Computed values

MgAu2Ga in P63/mmc (+1.5% biaxial strain in the (11-20) plane, other dimensions held) was studied in GGA-PBEsol, where its average DOS within approximately ±0.2 eV of the Fermi level equals 0.223 states/eV per atom, its energy relative to the unstrained structure equals 5.415 meV/atom and its mean in-plane normal stress in the tension-positive convention equals 3.221 GPa.

Fe4Pt4Ni in No. 139 (at p = 16 GPa) was studied in HSE06, where its average DOS within approximately ±0.2 eV of the Fermi level equals 0.388 states/eV per atom, its spin polarisation near the Fermi level equals -39.90 % and its largest atomic spin magnetic moment equals 3.390 Bohr magnetons.

CdIrNiGa in F-43m was studied in HSE06, where its average DOS within approximately ±0.2 eV of the Fermi level equals 0.350 states/eV per atom and its ⟨vF⟩ equals 8.623 10⁵ m/s.

ZrTaNi2Ge4 in No. 99 (applied [001]–[100] shear of +3.6%) was studied in LDA, where its average DOS within approximately ±0.2 eV of the Fermi level equals 0.763 states/eV per atom.